Simulation summary

gaseous WO2I by PBE0-D3(BJ) → W–I distance, centre to ligand 2.611 Å, W–O distance, centre to ligand 1.692 Å, q_IAO(W) of the central atom 1.40 e, q(W) from Bader analysis, central atom 2.18 e